Calculated properties

[ωB97X-D3(BJ)] gaseous PtF6⁺, quartet, cation of: platinum hexafluoride: Pt-F distance (center to ligand) = 1.811 Å, smallest F-Pt-F angle = 90 degrees, largest F-Pt-F angle = 180 degrees
[ωB97X-D3(BJ)] the product complex of the gas-phase ligand exchange PtF6 + Al(CH3)3 → Pt(CH3)F5 + Al(CH3)2F, triplet: Pt-F distance (bond that the reaction breaks) = 3.94 Å, Pt-F Mayer bond order (bond that the reaction breaks) = 0.00, Al-C distance (bond that the reaction breaks) = 3.48 Å, Al-C Mayer bond order (bond that the reaction breaks) = 0.00, Pt-C distance (bond that the reaction forms) = 2.04 Å, Pt-C Mayer bond order (bond that the reaction forms) = 0.94
[ωB97X-D3(BJ)] pre-reactive complex for gas-phase ligand exchange between PtF₆ and AlH(CH₃)₂ to form PtHF₅ and Al(CH₃)₂F, S = 1: Pt-F distance (bond that the reaction breaks) = 2.08 Å, Pt-F Mayer bond order (bond that the reaction breaks) = 0.31, Al-H distance (bond that the reaction breaks) = 1.60 Å, Al-H Mayer bond order (bond that the reaction breaks) = 0.83, Pt-H distance (bond that the reaction forms) = 4.10 Å, Pt-H Mayer bond order (bond that the reaction forms) = 0.00
[ωB97X-D3(BJ)] pre-reactive complex for gas-phase ligand exchange between PtF₆ and Al(CH₃)₃ to form Pt(CH₃)F₅ and Al(CH₃)₂F, S = 1: Pt-F distance (bond that the reaction breaks) = 2.16 Å, Pt-F Mayer bond order (bond that the reaction breaks) = 0.24, Al-C distance (bond that the reaction breaks) = 2.43 Å, Al-C Mayer bond order (bond that the reaction breaks) = 0.51, Pt-C distance (bond that the reaction forms) = 3.85 Å, Pt-C Mayer bond order (bond that the reaction forms) = 0.00
[ωB97X-D3(BJ)] vapor-phase conversion of PtF₆ and AlCl₃ into PtClF₅ and AlCl₂F by exchange of ligands: Pt-F distance (reacting bond in the first reactant) = 1.82 Å, Pt-F Mayer bond order (reacting bond in the first reactant) = 0.93, Hirshfeld charge on the Pt in the first reactant = 1.05 e, Al-Cl distance (reacting bond in the second reactant) = 2.07 Å, Al-Cl Mayer bond order (reacting bond in the second reactant) = 1.27, Hirshfeld charge on the Al in the second reactant = 0.54 e